Simulation summary

OH-terminated amorphous HfO₂ (6.7 OH nm⁻²), reaction [C4H10O3Si]H* + HfCl4 → [C4H10O3Si]HfCl3* + HCl at a full inhibitor layer of butyltrihydroxysilane (bound by Si(nBu)(OH)3 + OH* → SiC4H11O3* + H2O; 4.2 per nm²), less one molecule per cell,, 1.19 nm² cell | HSE06-D3(BJ)//r²SCAN+rVV10 (remark: not checked against measurements; an unconfirmed saddle; one patch of a glass that a learned potential made; the reference layer relaxed to a lower form) | TS energy relative to separated reactants -0.36 eV | activation energy Ea referenced to the adsorbed state 1.33 eV
clean W(110), reaction [C5H14NSi]* + Si(OH)(OtBu)3 → OH* + [C5H14NSi]Si(OtBu)3* (Si(OH)(OtBu)3 = tris(tert-butoxy)(hydroxy)silane) at a full inhibitor layer of (dimethylamino)trimethylsilane (bound by SiMe3(NMe2) → SiC5H14N* + ½ H2; 2.0 per nm²), 1.48 nm² cell | rev-vdW-DF2//r²SCAN+rVV10 (remark: not checked against measurements; from a constrained structure, not a true saddle) | TS energy relative to separated reactants 3.80 eV | activation energy Ea referenced to the adsorbed state 4.58 eV
clean Cu(111), reaction Ru(EtCp)2 → C14H17Ru* + H* (by C-H scission; Ru(EtCp)2 = bis(ethylcyclopentadienyl)ruthenium) at a full inhibitor layer of thiophene (bound by thiophene → C4H3S* + ½ H2; 4.7 per nm²), less one molecule per cell,, 1.48 nm² cell | rev-vdW-DF2//r²SCAN+rVV10 (remark: not checked against measurements) | TS energy relative to separated reactants 1.16 eV | activation energy Ea referenced to the adsorbed state 1.98 eV | ΔETS = ETS(with inhibitor) − ETS(without inhibitor), best site on each surface 0.82 eV | energy change of reaction from isolated reactants to adsorbed products 0.44 eV
clean Ru(0001), reaction Hf(NMe2)4 → Hf(NMe2)3* + NMe2* (Hf(NMe2)4 = tetrakis(dimethylamido)hafnium) at a full inhibitor layer of diethyl disulfide (bound by Et2S2 → 2 C2H5S*; 2.5 per nm²), 1.57 nm² cell | optB88-vdW//r²SCAN+rVV10 (remark: not checked against measurements; the inhibitors move aside, over an unknown barrier) | TS energy relative to separated reactants 1.61 eV | activation energy Ea referenced to the adsorbed state 2.50 eV | ΔETS = ETS(with inhibitor) − ETS(without inhibitor), best site on each surface 4.18 eV | energy change of reaction from isolated reactants to adsorbed products 1.01 eV
amorphous SiO2 with 4.1 OH per nm², reaction Mo(MeCp)(CO)2(NO) → Mo(MeCp)(CO)(NO)* + CO (Mo(MeCp)(CO)2(NO) = dicarbonyl(methylcyclopentadienyl)(nitrosyl)molybdenum) at a full inhibitor layer of acetic acid (bound by AcOH + OH* → C2H3O2* + H2O; 3.4 per nm²), less one molecule per cell,, 1.45 nm² cell | ωB97M-V//r²SCAN+rVV10 (remark: not checked against measurements; an unconfirmed saddle; one patch of a glass that a learned potential made; the slab has a lower form) | TS energy relative to separated reactants 0.88 eV | activation energy Ea referenced to the adsorbed state 1.74 eV | ΔETS = ETS(with inhibitor) − ETS(without inhibitor), best site on each surface 0.37 eV
bare TiN(100) slab, reaction RuCpEt(CO)2 → Ru(C5H5)Et(CO)* + CO* (RuCpEt(CO)2 = dicarbonyl(cyclopentadienyl)(ethyl)ruthenium) at a full inhibitor layer of acetic acid (bound by AcOH → C2H3O2* + ½ H2; 5.6 per nm²), 1.78 nm² cell | r²SCAN+rVV10 (remark: not checked against measurements; an unconfirmed saddle) | TS energy relative to separated reactants 1.90 eV | activation energy Ea referenced to the adsorbed state 2.37 eV | ΔETS = ETS(with inhibitor) − ETS(without inhibitor), best site on each surface 2.52 eV
OH-terminated amorphous Al₂O₃ (7.2 OH nm⁻²), reaction WOCl4 → WOCl3* + Cl* at a full inhibitor layer of aniline (bound by aniline + OH* → C6H6N* + H2O; 4.5 per nm²), 1.11 nm² cell | HSE06-D3(BJ)//r²SCAN+rVV10 (remark: not checked against measurements; from a constrained structure, not a true saddle; one patch of a glass that a learned potential made; the slab has a lower form) | TS energy relative to separated reactants 3.54 eV | ΔETS = ETS(with inhibitor) − ETS(without inhibitor), best site on each surface 4.89 eV